Simulation summary

An O atom (bonded to 1 In and 2 Ga; to 2 Ga and 1 Zn without the defect; 3.61 Å from the defect) at an O vacancy holding two H (charge +2; as one H on metal and a hydroxyl; the missing O was bonded to 1 In, 1 Ga and 2 Zn; nearest metals Ga at 1.9 Å, Zn at 2.1 Å, Zn at 2.5 Å, In at 2.6 Å and Ga at 3.5 Å) in amorphous InGaZnO4 cooled from the melt at 3 K/ps was studied in r²SCAN (remark: such values missed their lab check; a learned potential made the glass; includes a lasting rearrangement of the glass), where its oxygen-17 quadrupolar coupling C_Q equals -0.93 MHz and its EFG asymmetry parameter η equals 0.83.